Simulation summary

[N12-SX] hexagonal BaCuSb (P63/mmc), (11-20) slab, 4.5 Å film: theoretical band gap = 1.51 eV
[DFT-HSE06] tetragonal MnSn4Te5 (I4), (110) slab, 13.8 Å film (remark: not the ground state): theoretical band gap = 0.91 eV
[HSEsol] hexagonal MnWIr6 (P-6m2) (remark: not the ground state): theoretical band gap = 0.00 eV
[HISS] monoclinic Sn2HfF8 (C2/m), freestanding sheet, 1 layer: theoretical band gap = 6.36 eV
[WC] monoclinic InAl2Sb3 (Cc), (010) slab, 6.7 Å film: theoretical band gap = 0.15 eV
[DFT-PBEsol] tetragonal Cu2ZnBr4 (P-42m): theoretical band gap = 1.08 eV
[DFT-HSE06] tetragonal Ba2Au5As3 (P-4m2): theoretical band gap = 0.00 eV
[B1WC] triclinic Al2Ga4AsP5 (P1): theoretical band gap = 2.34 eV